Computed values

low-density a-InGaZnO$_4$ model with ρ = 4.75 g·cm⁻³, O atom (bonded to 2 Ga and 1 Zn; 3.45 Å from the defect) at interstitial H (charge -1; as H on metal; nearest metals In at 1.7 Å, Ga at 2.8 Å, Ga at 3.5 Å and Zn at 3.7 Å); LAK on r²SCAN geometries (remark: such values missed their lab check; a learned potential made the glass; usually not the lowest form at this charge); oxygen-17 quadrupolar coupling C_Q: 4.39 MHz